crystal, space group, case, functional, result
tetragonal InNiZr4, "P4/mcc, tetragonal", under an applied pressure of 6 GPa, v2-sregTM, reflectivity at 589 nm 55.55 %; extinction coefficient k at 589 nm 3.209; 193 nm refractive index 1.594; extinction coefficient k at 193 nm 2.056
cubic KO6RbU2, "Fm-3m, cubic", +2% axial strain in the [111] direction, LDA+U, mean atomic volume 15.8 Å^3/atom